hexagonal-diamond Ge
functional: DFT (r2SCAN)
rms displacement along one axis at 0 K (Ge): 0.040 Å

IrRuO4 (space group I41md)
functional: DFT (r2SCAN)
rms displacement along one axis at 0 K (Ru): 0.027 Å
rms displacement along one axis at 0 K (Ir): 0.023 Å
rms displacement along one axis at 0 K (O): 0.048 Å

K3Rh(C2O4)2Cl2·4H2O (space group C2/m)
functional: DFT (r2SCAN)
rms displacement along one axis at 0 K (K): 0.069 Å
rms displacement along one axis at 0 K (Rh): 0.039 Å
rms displacement along one axis at 0 K (H): 0.163 Å
rms displacement along one axis at 0 K (C): 0.061 Å
rms displacement along one axis at 0 K (O): 0.076 Å
rms displacement along one axis at 0 K (Cl): 0.062 Å

PrRbS2 (space group R-3m)
functional: r2SCAN+rVV10
rms displacement along one axis at 0 K (Rb): 0.051 Å
rms displacement along one axis at 0 K (Pr): 0.037 Å
rms displacement along one axis at 0 K (S): 0.053 Å

hexagonal DyO3H3
functional: DFT (r2SCAN)
rms displacement along one axis at 0 K (Dy): 0.032 Å
rms displacement along one axis at 0 K (O): 0.061 Å
rms displacement along one axis at 0 K (H): 0.152 Å

T2-Al2MgC2
functional: DFT (r2SCAN)
rms displacement along one axis at 0 K (Mg): 0.057 Å
rms displacement along one axis at 0 K (Al): 0.044 Å
rms displacement along one axis at 0 K (C): 0.054 Å

CuBe2GaS4 (space group I-42m)
functional: DFT (r2SCAN)
rms displacement along one axis at 0 K (Cu): 0.048 Å
rms displacement along one axis at 0 K (Be): 0.068 Å
rms displacement along one axis at 0 K (Ga): 0.041 Å
rms displacement along one axis at 0 K (S): 0.047 Å

RbHf2(PO4)3 (space group R-3c)
functional: DFT (r2SCAN)
rms displacement along one axis at 0 K (Rb): 0.060 Å
rms displacement along one axis at 0 K (Hf): 0.028 Å
rms displacement along one axis at 0 K (P): 0.039 Å
rms displacement along one axis at 0 K (O): 0.062 Å

Al3Sr3Ge2SbO14 (space group P321)
functional: DFT (r2SCAN)
rms displacement along one axis at 0 K (Sr): 0.040 Å
rms displacement along one axis at 0 K (Al): 0.044 Å
rms displacement along one axis at 0 K (Ge): 0.036 Å
rms displacement along one axis at 0 K (Sb): 0.030 Å
rms displacement along one axis at 0 K (O): 0.058 Å

RbLiSe (space group P4/nmm)
functional: r2SCAN+rVV10
rms displacement along one axis at 0 K (Rb): 0.053 Å
rms displacement along one axis at 0 K (Li): 0.093 Å
rms displacement along one axis at 0 K (Se): 0.047 Å

Sc6TaO12 (space group R-3)
functional: DFT (r2SCAN)
rms displacement along one axis at 0 K (Sc): 0.044 Å
rms displacement along one axis at 0 K (Ta): 0.030 Å
rms displacement along one axis at 0 K (O): 0.057 Å

tetradymite-type Sb2Te2Se
functional: r2SCAN+rVV10
rms displacement along one axis at 0 K (Sb): 0.044 Å
rms displacement along one axis at 0 K (Te): 0.042 Å
rms displacement along one axis at 0 K (Se): 0.046 Å

full-Heusler AlNbFe2
functional: DFT (r2SCAN)
rms displacement along one axis at 0 K (Fe): 0.036 Å
rms displacement along one axis at 0 K (Nb): 0.030 Å
rms displacement along one axis at 0 K (Al): 0.045 Å

Al2Ba3As4 (space group Pnma)
functional: r2SCAN+rVV10
rms displacement along one axis at 0 K (Ba): 0.042 Å
rms displacement along one axis at 0 K (Al): 0.053 Å
rms displacement along one axis at 0 K (As): 0.044 Å

SnMn5O12 (space group C2/m)
functional: r2SCAN+U+rVV10
rms displacement along one axis at 0 K (Mn): 0.036 Å
rms displacement along one axis at 0 K (Sn): 0.037 Å
rms displacement along one axis at 0 K (O): 0.051 Å

barium bromapatite (Ba5P3O12Br)
functional: DFT (r2SCAN)
rms displacement along one axis at 0 K (Ba): 0.038 Å
rms displacement along one axis at 0 K (P): 0.043 Å
rms displacement along one axis at 0 K (O): 0.065 Å
rms displacement along one axis at 0 K (Br): 0.046 Å

YTeF (space group P4/nmm)
functional: r2SCAN+rVV10
rms displacement along one axis at 0 K (Y): 0.040 Å
rms displacement along one axis at 0 K (Te): 0.036 Å
rms displacement along one axis at 0 K (F): 0.065 Å

AgMg2InSe4 (space group I-42m)
functional: r2SCAN+rVV10
rms displacement along one axis at 0 K (Ag): 0.055 Å
rms displacement along one axis at 0 K (Mg): 0.062 Å
rms displacement along one axis at 0 K (In): 0.043 Å
rms displacement along one axis at 0 K (Se): 0.047 Å

Cu2MnGeTe4 (space group I-42m)
functional: r2SCAN+rVV10
rms displacement along one axis at 0 K (Cu): 0.053 Å
rms displacement along one axis at 0 K (Mn): 0.052 Å
rms displacement along one axis at 0 K (Ge): 0.043 Å
rms displacement along one axis at 0 K (Te): 0.040 Å

ZnMnTi(PO4)3 (space group Cc)
functional: r2SCAN+U
rms displacement along one axis at 0 K (Zn): 0.053 Å
rms displacement along one axis at 0 K (Mn): 0.039 Å
rms displacement along one axis at 0 K (Ti): 0.039 Å
rms displacement along one axis at 0 K (P): 0.040 Å
rms displacement along one axis at 0 K (O): 0.060 Å

Sr6CaHfB6O18 (space group R-3)
functional: DFT (r2SCAN)
rms displacement along one axis at 0 K (Sr): 0.042 Å
rms displacement along one axis at 0 K (Ca): 0.047 Å
rms displacement along one axis at 0 K (Hf): 0.029 Å
rms displacement along one axis at 0 K (B): 0.053 Å
rms displacement along one axis at 0 K (O): 0.061 Å

BeZnS2 (space group I-42d)
functional: DFT (r2SCAN)
rms displacement along one axis at 0 K (Zn): 0.045 Å
rms displacement along one axis at 0 K (Be): 0.067 Å
rms displacement along one axis at 0 K (S): 0.047 Å

Ni3P (space group I-4)
functional: DFT (r2SCAN)
rms displacement along one axis at 0 K (Ni): 0.042 Å
rms displacement along one axis at 0 K (P): 0.044 Å

TiCr3Mg2S8 (space group R-3m)
functional: DFT (r2SCAN)
rms displacement along one axis at 0 K (Mg): 0.057 Å
rms displacement along one axis at 0 K (Cr): 0.043 Å
rms displacement along one axis at 0 K (Ti): 0.047 Å
rms displacement along one axis at 0 K (S): 0.050 Å